Computed values

Crystal, Symmetry, System, Method, Remark, Smallest-magnitude principal value of the ¹⁷O hyperfine tensor [MHz], Principal component of A(¹⁷O) with the second-largest magnitude [MHz], Principal component of A(¹⁷O) with the largest absolute value [MHz], Core-polarisation term of the isotropic ¹⁷O HFCC [MHz]
α-quartz SiO2, -, "complex formed by a magnesium atom occupying a silicon lattice site and a tin atom occupying a silicon lattice site, charge -1, spin 1/2, about C1 symmetry, nucleus: O with 1 Sn at 1.93 Å and 1 Mg at 2.01 Å, with the most spin", HSE06, "HSE06, which gave the structure, may spread the hole too far", 38.3, 44.2, -250, 84.9
ferroelectric orthorhombic HfO2, -, "complex formed by a titanium atom occupying a hafnium lattice site and the oxygen self-interstitial, charge -1, spin 1/2, about C1 symmetry, nucleus: O with 1 O at 2.02 Å and 3 Hf at 2.06 to 2.35 Å, part of the defect and with the most spin", HSE06, this charge is never the stable one; the electron may be partly the host's own, 26.1, 27.1, -242, 77.1
hexagonal GeO2, -, "aluminum atom occupying a germanium lattice site, charge 0, spin 1/2, about C1 symmetry, nucleus: O with 1 Al at 1.70 Å and 1 Ge at 1.71 Å, 2.77 Å from the atom with the most spin", HSE06, "HSE06, which gave the structure, may spread the hole too far", 4.95, 5.15, -14.9, 5.46
HfZrO4, Pc, "W on Hf's site next to a vacancy of O, polar orthorhombic phase, Hf and Zr in alternate (001) planes, charge 0, spin 1, on the O site with 2 Hf and 2 Zr at a mean 2.19 Å, about C1 symmetry, nucleus: O with 1 W at 2.07 Å, 1 Hf at 2.12 Å and 1 Zr at 2.12 Å, 2.07 Å from the atom with the most spin", HSE06, -, 0.28, -0.80, 6.34, 1.48